First-principles data

1. gas-phase protolysis MnCp2 + HCOOH → Mn(HCOO)Cp + CpH: ωB97X-D3(BJ) (remark: a ground state's spin is unsure) length of the reacting Mn–C bond in the first reactant 2.39 Å, MBO(Mn–C) for the reacting bond in the first reactant 1.41, Hirshfeld stockholder charge of the first reactant's manganese atom 0.37 e
2. Ga3AlP4 (P-43m), Ag on Al's site, an ordered alloy: DD-RSH-CAM shortest Ag–P bond length, q = +1 2.48 Å, off-center distance of the Ag dopant, charge state +1 0.01 Å, shortest Ag–P bond length, q = 0 2.42 Å, off-center distance of the Ag dopant, charge state 0 0.09 Å, shortest Ag–P bond length, q = -1 2.44 Å, off-center distance of the Ag dopant, charge state -1 0.02 Å
3. 4H-SiC, Si-Mg pair (Si_C–Mg_Si), on the quasi-cubic site of C and the quasi-cubic site of Si, net spin 1 μB at charge -1 and 0 μB at charge -2: r²SCAN (remark: the pair isn't bound at some charges; such values missed their lab check) 0 K emission peak width (FWHM) for capture of a VBM hole by the -2 charge state 0.35 eV
4. α-Al2O3 (#167), vanadium-on-Al substitution, charge 0, spin 1, about C3 symmetry, nucleus: Al with 6 O at 1.85 to 1.97 Å, 2.81 Å from the atom with the most spin, mean of 3 alike: DD-PBE0 on HSE06 geometries quadrupole coupling constant C_Q(²⁷Al) 1.75 MHz, N↑ − N↓ in the atom's Voronoi cell 0.001 electrons
5. B diffusion along the (20-21)[1-210] symmetric tilt grain boundary in hcp Ru: PBEsol (remark: the same calculation in r2SCAN missed its lab check) relative energy of substitutional B, referenced to the most stable B state there 0.93 eV, interstitial B energy relative to the most stable B site there 0.00 eV
6. wet-etch step cleaving the Si-H bond of SiH2(GeH3)-H (SiGe cluster model) with HF2⁻ and NH4⁺ in water, 1 M pre-complexed etchant, +3 explicit H2O, associative route: ωB97M-V/SMD//B3LYP-D4 (remark: this method missed its lab check) Gibbs free energy of the reactant complex relative to the separated reactants at 25 °C 28.3 kJ/mol, Gibbs activation energy ΔG‡ of TS1 measured from the separate reactants (2 H transfers with formation of the Si-F bond, 25 °C) 75.4 kJ/mol, ΔG of the adduct intermediate with respect to the separate reactants at 25 °C 61.1 kJ/mol, Gibbs free energy of TS2 (Si–H bond cleavage with H transfer) relative to the separated reactants at 25 °C 76.9 kJ/mol, ΔG_PC relative to isolated reactants (T = 25 °C) -55.9 kJ/mol
7. cubic Ni (#225), free-standing (100) slab, 0.52 nm thick,, thickness of 3 atomic planes: PBEsol (remark: not checked against measurements) energy per atom relative to the bulk crystal at 0 K 0.656 eV/atom, (E − E_bulk)/A at 0 K (A the nominal surface area) 2.63 J m⁻²
8. AlBr2(a) → AlBr(a) + Br(a) on the W(110) facet: harmonic transition-state theory on rev-vdW-DF2 (remark: this method missed its lab check on barriers; a bond is so stretched that an adsorbate may be little more than its pieces) log10 of the forward rate constant in s⁻¹ at 200 °C 12.2, log10 of the forward rate constant in s⁻¹ at 300 °C 12.3, log10 of the forward rate constant in s⁻¹ at 400 °C 12.3